With r²SCAN+rVV10, we obtain for one Kr atom in sp²-bonded a-BN (remark: not checked against measurements; the glass is a bond-switching model) a median permeation barrier over 5 cells (highest point on the lowest-barrier path through the glass, relative to the free gas) of 4.69 eV, a ZPE-corrected E_a for permeation (energy maximum on the lowest-barrier route through the amorphous solid, relative to the free gaseous permeant, median of 5 cells) of 4.71 eV, an energy barrier for diffusion along the easiest path through the glass (highest point minus lowest-energy site, median of 5 supercells) of 4.96 eV and a diffusion activation barrier E_D with zero-point vibrational energy (deepest well to the highest point on the easiest path through the amorphous matrix, median for 5 cells) of 4.97 eV.